{"formula": "an O vacancy with added NH near the interface of amorphous Al2O3 on amorphous In3GaZn2O8", "case": "0.4 Å into the amorphous In3GaZn2O8 from interface 1", "xc": "HSE06", "remark": "one site in one model; shallow levels aren't counted; includes a wider rearrangement of the stack", "equilibrium charge state for EF = E_VBM of a-In3GaZn2O8 [e]": 4, "stable defect charge for the Fermi level at the bottom of the conduction band of amorphous In3GaZn2O8 [e]": 0.00}
{"formula": "oxygen vacancy near the a-HfO2/a-In3GaZn2O8 interface", "case": "1.7 Å from interface 1 in a-In3GaZn2O8, coordinated by 1 Ga, 2 In and 1 Zn", "xc": "HSE06", "remark": "one site in one model; shallow levels aren't counted; a nearby site is lower; a lower state of another sort isn't counted; a lower structure may be missing", "equilibrium charge state for EF = E_VBM of a-In3GaZn2O8 [e]": 2, "stable defect charge for the Fermi level at the bottom of the conduction band of amorphous In3GaZn2O8 [e]": 0.00}